| Crystal | System | Theory | Remark | Dissociation energy at 0 K [eV] |
|---|---|---|---|---|
| formation of the Cl⁺ fragment ion from gaseous TaHCl$_4$⁺ by neutral loss of TaHCl$_3$ | - | ωB97M-V//ωB97X-D3(BJ) | not checked against measurements | 7.18 |
| the gas-phase dissociation AgS⁺ → Ag⁺ + S | - | ωB97M-V//ωB97X-D3(BJ) | not checked against measurements | 1.34 |
| the gas-phase dissociation CF3OCHF2⁻ (in loosely held pieces) → CHF2OCF2⁻ + F | parent molecule: difluoromethyl trifluoromethyl ether | ωB97M-V//ωB97X-D3(BJ) | not checked against measurements | 3.75 |
| formation of the Cl⁺ fragment ion from gaseous WF$_3$Cl$_3$⁺ by neutral loss of WF$_3$Cl$_2$ | - | ωB97M-V//ωB97X-D3(BJ) | not checked against measurements | 4.66 |
| gas-phase dissociation InH3(OH2)⁻ (in loosely held pieces) → InH2(OH2)⁻ (as loosely held pieces) + H | - | ωB97M-V//ωB97X-D3(BJ) | not checked against measurements | 2.10 |
| gas-phase dissociation Mg(NH2)(NEtMe)⁻ → Mg(NEtMe) + NH2⁻ | - | ωB97M-V//ωB97X-D3(BJ) | not checked against measurements | 3.14 |
| B(SiH$_3$)Cl$_2$⁻(g) → B(SiH$_3$)Cl(g) + Cl⁻(g) | - | ωB97M-V//ωB97X-D3(BJ) | not checked against measurements | 2.30 |
| PO(OH)⁻ formation by gas-phase elimination of atomic O from PO$_2$(OH)⁻ | - | ωB97M-V//ωB97X-D3(BJ) | not checked against measurements | 5.91 |
| formation of the I⁺ fragment ion from gaseous MoCl$_4$I⁺ by neutral loss of MoCl$_4$ | - | ωB97M-V//ωB97X-D3(BJ) | not checked against measurements; includes a large, rough spin-orbit shift; unsure, as CCSD(T) disagrees; a ground state's spin is unsure | 1.44 |
| gas-phase cleavage of the parent ion RuF(OH)⁺ into the fragment ion Ru(OH)⁺ and atomic F | - | ωB97M-V//ωB97X-D3(BJ) | not checked against measurements; a ground state's spin is unsure | 3.26 |
| the gas-phase dissociation NbO(NH2)2⁻ → Nb(NH2)2⁻ + O | - | ωB97M-V//ωB97X-D3(BJ) | not checked against measurements | 7.90 |
| the gas-phase dissociation MoCl5(SMe)⁺ (rearranged) → MoCl5 + SMe⁺ | - | ωB97M-V//ωB97X-D3(BJ) | not checked against measurements | 2.16 |
| gas-phase cleavage of the parent ion RuH(CO)⁺ into the fragment ion Ru(CO)⁺ and atomic H | - | ωB97M-V//ωB97X-D3(BJ) | not checked against measurements | 2.31 |
| the gas-phase dissociation CH3Br⁺ → CH2Br + H⁺ | - | ωB97M-V//ωB97X-D3(BJ) | not checked against measurements | 7.42 |
| gas-phase dissociation MeN=CH2⁺ → CH3NCH + H⁺ | parent molecule: N-methylmethanimine | ωB97M-V//ωB97X-D3(BJ) | not checked against measurements | 8.57 |
| gas-phase dissociation TiCl(OMe)⁻ → TiCl⁻ + OCH3 | - | ωB97M-V//ωB97X-D3(BJ) | not checked against measurements | 4.53 |
| the gas-phase dissociation GeMe2Et⁺ → GeMeEt + CH3⁺ | - | ωB97M-V//ωB97X-D3(BJ) | not checked against measurements | 5.60 |
| loss of NH$_2$⁺ from gaseous BH(NH$_2$)$_2$⁺ to leave neutral BH(NH$_2$) | - | ωB97M-V//ωB97X-D3(BJ) | not checked against measurements | 7.35 |
| gas-phase dissociation SnMe3(SiMe3)⁺ → SnMe2(SiMe3)⁺ + CH3 | - | ωB97M-V//ωB97X-D3(BJ) | not checked against measurements | 1.23 |
| gas-phase fragmentation of the AlCl(AsH3)⁻ anion to Cl⁻ and neutral Al(AsH3) | - | ωB97M-V//ωB97X-D3(BJ) | not checked against measurements | 1.69 |
| formation of the F⁺ fragment ion from gaseous CHFClI⁺ by neutral loss of CHClI | - | ωB97M-V//ωB97X-D3(BJ) | not checked against measurements | 12.15 |
| breakup of the free diatomic anion PbCl⁻ into Pb⁻ and a neutral chlorine atom | - | ωB97M-V//ωB97X-D3(BJ) | not checked against measurements | 4.07 |
| gas-phase dissociation SnMe3Cl⁻ → SnMe3⁻ + Cl | - | ωB97M-V//ωB97X-D3(BJ) | not checked against measurements | 2.88 |
| gas-phase dissociation Zr(vinyl)4⁻ → Zr(vinyl)3⁻ (rearranged) + C2H3 | - | ωB97M-V//ωB97X-D3(BJ) | not checked against measurements; a ground state's spin is unsure | 3.43 |
| gas-phase dissociation SnCl3(OEt)⁻ → SnCl3⁻ + OEt | - | ωB97M-V//ωB97X-D3(BJ) | not checked against measurements; a structure keeps a stray imaginary mode | 1.15 |
| InFI⁻(g) → InF(g) + I⁻(g) | - | ωB97M-V//ωB97X-D3(BJ) | not checked against measurements | 0.98 |
| gas-phase dissociation Hf(NMe2)(OH)⁺ → Hf(NMe2) + OH⁺ | - | ωB97M-V//ωB97X-D3(BJ) | not checked against measurements | 12.42 |
| gas-phase dissociation Al(MeCp)Me2⁻ (rearranged) → Al(MeCp)Me⁻ (rearranged) + CH3 | - | ωB97M-V//ωB97X-D3(BJ) | not checked against measurements; the ion is at best metastable | 2.12 |
| gas-phase cleavage of the parent ion TaHF$_2$⁺ into the fragment ion TaF$_2$⁺ and atomic H | - | ωB97M-V//ωB97X-D3(BJ) | not checked against measurements | 3.12 |
| AsCl$_3$⁻ formation by gas-phase elimination of atomic O from AsOCl$_3$⁻ | - | ωB97M-V//ωB97X-D3(BJ) | not checked against measurements | 3.92 |
| gas-phase dissociation AlHMe⁺ → AlH⁺ + CH3 | - | ωB97M-V//ωB97X-D3(BJ) | not checked against measurements | 3.59 |
| gas-phase dissociation ZrF4(py)⁺ (in loosely held pieces) → ZrF4 + pyridine⁺ | py: pyridine | ωB97M-V//ωB97X-D3(BJ) | not checked against measurements | 0.24 |